DFT results

| formula | system | functional | remark | result |
|---|---|---|---|---|
| amorphous Ga-Zn mixed oxide with a molar Ga-to-Zn ratio of 1:1 | Zn atom (bonded to 4 O; 2.85 Å from the defect) at interstitial H (charge -1; as H on metal; nearest metals Ga at 1.5 Å, Zn at 2.8 Å, Zn at 2.9 Å, Ga at 3.1 Å and Ga at 3.2 Å) | LAK on r²SCAN geometries | such values missed their lab check; a learned potential made the glass; usually not the lowest form at this charge | ⁶⁷Zn quadrupole coupling C_Q (eQV_zz/h) -24.3 MHz |
| hydroxylated (101) face of α-cristobalite SiO$_2$ with 4.9 OH nm⁻² present as single silanols | band of the antisymmetric deformation of CH3 bonded to Si (6 modes per cell) at the reacting site before the step O-SiMe3* + InMe3 → O-InMe2* + SiMe4 (earlier: SiMe3(NMe2) binds at O-H and loses NMe2 as HNMe2), computational cell 1.6 nm² in area | rev-vdW-DF2 | not checked against measurements | infrared band strength per cell for out-of-plane polarisation 8.7 km/mol |
| amorphous Ga$_2$O$_3$ | Ga atom (bonded to 4 O at 1.83 to 1.87 Å) (the higher in coupling of 2 such), quenched structure 6, no defects | LAK on r²SCAN geometries | such values missed their lab check; a learned potential made the glass | ⁷¹Ga NMR quadrupolar coupling parameter C_Q -12.1 MHz |
| 4H-SiC | defect pair of beryllium substituting for silicon and beryllium substituting for silicon, 4H polytype, charge -1, spin 1/2, on the hexagonal site of Si and the hexagonal site of Si, about C1 symmetry, nucleus: Si with 4 C at 1.86 to 1.90 Å, 1.86 Å from the atom with the most spin | DD-PBE0 on HSE06 geometries | the isotropic part lacks core polarization | ²⁹Si a$_{iso}$ 21.9 MHz; anisotropic part b of the silicon-29 hyperfine interaction (where A∥ = a + 2b) 0.70 MHz |